Calculations on Cd₂K₂O₁₂S₃ (P2₁2₁2₁, no. 19) with r2SCAN meta-GGA yield an electron effective mass along the c axis of 0.54 m_0, an effective electron mass in the b direction of 0.56 m_0 and an electron mass parallel to the a-axis of 0.61 m_0.
With r2SCAN+rVV10, we obtain for magnesium indium sulfide (MgIn₂S₄) (R3̄m, no. 166) an enthalpy of formation of -1.0 eV per atom.
With r2SCAN meta-GGA, we obtain for Ga₉Ir₂ (P2₁/c, no. 14) a calculated Eg (with SOC) of 0.00 eV. In the lab, Ga9Ir2 (distorted Co2Al9 type, Pc) shows a band gap of 0 eV (a metal, no gap).
Calculations on Sc4GeBiSe2 (P2/m) with r2SCAN meta-GGA yield a germanium electric field gradient (Vzz) of -0.39 ×10²¹ V/m², a Ge quadrupolar asymmetry parameter ηQ of 0.81, an absolute value of the nuclear quadrupole coupling constant of germanium of 1.83 MHz, a max. NQR freq. (Ge) of 0.289 MHz, a bismuth electric field gradient (Vzz) of -4.19 ×10²¹ V/m² and a Bi quadrupolar asymmetry parameter ηQ of 0.87.
Calculations on CuGa₃Rh₄ (Pmmm, no. 47) with r2SCAN meta-GGA yield a nearest-neighbour bond length d(Rh–Ga) of 2.53 angstrom and a nearest-neighbour bond length d(Rh–Cu) of 2.58 angstrom.
With r2SCAN+rVV10, we obtain for Na2LiBr3 (C2/m) an electron band mass of 0.34 m_0.
Calculations on platinum (Pt) (I4/mmm, no. 139) with r2SCAN meta-GGA yield a Fermi-level DOS including spin-orbit effects of 1.08 per eV per atom and an E_coh (SOC) of 5.14 eV per atom. Measurements on Pt (Fm-3m) find a cohesive energy of 565 kJ/mol (enthalpy of atomization).
Calculations on Li₂Se₃Zr (C2/m, no. 12) with r2SCAN shifted to the HSE06 gap yield a refractive index at 589 nm normal to the ab plane of 3.05, a refractive index along the b axis at 589 nm of 3.44 and a refractive index na at 589 nm of 3.45.
With r2SCAN+rVV10, we obtain for CaCl₆NdRb (P3̄1c, no. 163) an electron band mass of 6.60 m_0.
With r2SCAN meta-GGA, we obtain for CuP₂Y (Fmm2, no. 42) a per-atom electron population of the occupied Y(4d) states of 2.1, a per-atom electron population of the occupied Cu(3d) states of 9.7, a Cu 3d-band center vs. EF (occupied states) of -3.38 eV, a per-atom electron population of the occupied P(3p) states of 3.8 and a P 3p-band center vs. EF (occupied states) of -3.66 eV.
Calculations on EuO₈RbTe₂ (C2/c, no. 15) with r2SCAN meta-GGA yield a per-atom electron population of the occupied Te(5s) states of 0.7, an occupied Te 5s band centre relative to the VBM of -9.72 eV, a per-atom electron population of the occupied Te(5p) states of 1.3, an occupied Te 5p band centre relative to the VBM of -5.49 eV, a per-atom electron population of the occupied O(2p) states of 5.0 and an occupied O 2p band centre relative to the VBM of -2.42 eV.
With r2SCAN meta-GGA, we obtain for H₈KN₄Yb (C2/c, no. 15) an enthalpy of formation of -0.6 eV per atom.
With r2SCAN meta-GGA, we obtain for Ga₄HfTi₂ (I4/mmm, no. 139) a DOS(EF) of 0.61 per eV per atom.
Calculations on La₂MgS₃ (P3̄m1, no. 164) with r2SCAN meta-GGA yield a C11 of 120 GPa, a C12 of 48.7 GPa, a C13 of 59.5 GPa, a C33 of 125 GPa, a C44 of 51.5 GPa and a C14 of 8.1 GPa.
With r2SCAN meta-GGA, we obtain for ScHf3C2Se2 (P3m1) an unscreened plasma frequency of 3.16 eV, a Fermi velocity vF (rms) of 4.34 ×10⁵ m/s, an electrical resistivity times electron MFP of 22.1 ×10⁻¹⁶ Ω m², a smallest principal plasma frequency of 1.94 eV, a plasma frequency along the direction where it is highest of 3.62 eV and a ρλ product along the best axis of 17.4 ×10⁻¹⁶ Ω m².
Calculations on CoSi₂Zr₆ (P6̄2m, no. 189) with r2SCAN meta-GGA yield an enthalpy of formation of -0.5 eV per atom.
Calculations on HfSe₆Ta₂ (C2/m, no. 12) with r2SCAN+rVV10 yield a ratio of absorption cross-section to particle volume for a small sphere suspended in water at wavelengths of 400 to 700 nm of 21 μm²/μm³ and a ratio of absorption cross-section to particle volume for a small sphere suspended in water at wavelengths of 700 to 1350 nm of 6.0 μm²/μm³.
Calculations on Ga₄IrRh₂Ru (R3̄m, no. 166) with r2SCAN meta-GGA yield an unscreened plasma frequency of 5.05 eV, a Fermi velocity vF (rms) of 8.60 ×10⁵ m/s, an electrical resistivity times electron MFP of 18.0 ×10⁻¹⁶ Ω m², a smallest principal plasma frequency of 4.81 eV, a plasma frequency along the direction where it is highest of 5.16 eV and a ρλ product along the best axis of 17.3 ×10⁻¹⁶ Ω m².
With r2SCAN+U, we obtain for AsNiO₆Zn₂ (C2/c, no. 15) an enthalpy of formation of -1.5 eV per atom.
With r2SCAN meta-GGA, we obtain for KNi₂P₂ (C2/m, no. 12) an avg. Bader vol. (K) of 21.3 Å3, an avg. Bader vol. (Ni) of 13.2 Å3 and an avg. Bader vol. (P) of 23.3 Å3.
Calculations on FeNaO₇V₂ (C2, no. 5) with r2SCAN+U shifted to the HSE06 gap yield a refractive index n (λ → ∞) of 2.11, an optical dielectric constant of 4.43, a real part of the complex refractive index at 589 nm of 2.20, a double refraction at long wavelengths of 0.109, an optical birefringence at 589 nm of 0.118 and an Abbe number of 16.
With r2SCAN+rVV10, we obtain for Ba2MgS2Br2 (I4/mmm) a nearest-neighbour bond length d(Mg–S) of 2.47 angstrom, a nearest-neighbour bond length d(Mg–Br) of 2.98 angstrom and a nearest-neighbour bond length d(Ba–S) of 3.17 angstrom.
Calculations on NiMn2Te4 (Fd-3m) with r2SCAN meta-GGA yield a nickel electric field gradient (Vzz) of 0.00 ×10²¹ V/m², a manganese electric field gradient (Vzz) of 0.47 ×10²¹ V/m², a Mn quadrupolar asymmetry parameter ηQ of 0.00, an absolute value of the nuclear quadrupole coupling constant of manganese of 3.72 MHz, a max. NQR freq. (Mn) of 1.11 MHz and a tellurium electric field gradient (Vzz) of -0.72 ×10²¹ V/m².
Calculations on Pb4Zr2Sb2O13 (Imm2) with r2SCAN meta-GGA yield a r2SCAN Eg w/o SOC of 1.94 eV.